Computed values

Bi2Te2S (space group R3m) was studied in DFT (PBEsol), where its conduction-band effective mass equals 0.13 m0. Within DFT (PBE), In2AlGa5O12 (space group P1) is found to have a conduction-band effective mass of 0.23 m0. Within DFT (LDA), Zr₂Br₃Cl₅ (space group #1) (remark: doubtful) is found to have a conduction-band effective mass of 2.87 m0. Within vdW-DF-cx, a two-dimensional crystal of Hf₂ZrS₄Se₂ (space group #12) (2 monolayers) (remark: doubtful) is found to have a conduction-band effective mass of 0.45 m0. Within rev-vdW-DF2, Ge₂NBr (space group #31) is found to have a conduction-band effective mass of 0.30 m0. HfGeSi₄N₈ (space group #6) was studied in mBJ, where its conduction-band effective mass equals 0.74 m0. Within DFT (PBEsol), B₂Nb₂SO₇ (space group #8) is found to have a conduction-band effective mass of 1.83 m0. In₄Te₂SeS (space group #8) was studied in r2SCAN+D3(BJ), where its conduction-band effective mass equals 0.10 m0. Within DFT (PBEsol), GeSiO₄ (space group #150) is found to have a conduction-band effective mass of 0.58 m0. Within optB88-vdW, Zn₄Se₂STe (space group #6) is found to have a conduction-band effective mass of 0.09 m0. Within DFT (PBEsol), Li₄Sc₂BiSbS₈ (space group #2) is found to have a conduction-band effective mass of 0.83 m0. Ge₂SSe (space group #11) was studied in WC, where its conduction-band effective mass equals 0.23 m0.